SrLuFe2O5 (strontium lutetium iron oxide) in P4/mmm by r²SCAN → energy of formation -2.48 eV per atom
Ni-Al-Sn compound NiAlSn in F-43m by MACE-MPA-0 (machine-learned potential) → energy of formation -0.34 eV per atom
La6SiPb2 in Amm2 by SevenNet-l3i5 (machine-learned potential) (remark: doubtful) → energy of formation -0.54 eV per atom
ordered In0.25Al0.5Ga0.25P0.75Sb0.25 in Ima2 by GGA-PBEsol → energy of formation -0.28 eV per atom
RuPt4Ni3Si4 in Pm by r²SCAN → energy of formation -0.61 eV per atom
Hf2Pd3Si4 (hafnium palladium silicide) in P-3m1 by AM05 → energy of formation -0.36 eV per atom
CrTiN2 (chromium titanium nitride) in Cm by GGA-PBEsol → energy of formation -1.20 eV per atom
Mg-Nb-Fe compound MgNbFe2 in Fm-3m by PET-OMat-S (machine-learned potential) → energy of formation 0.12 eV per atom
Pt3ZrO (platinum zirconium oxide) in Pm-3m by HSE → energy of formation -0.12 eV per atom
HfRuCl6 (hafnium ruthenium chloride) in P-31m by r2SCAN+rVV10 → energy of formation -1.60 eV per atom
CsNbO3 (cesium niobium oxide) in R3m by RPA@r2SCAN → energy of formation -2.51 eV per atom
ZrNbW in Imma by GGA-PBEsol → energy of formation -0.04 eV per atom